DFT results

Task: estimate the DFT-PBE result for Cd3S2Te in C2/m (+0.75% shear strain between [010] and [100]).
Answer: density of states within about 0.4 eV of the Fermi energy 0.140 states/eV per atom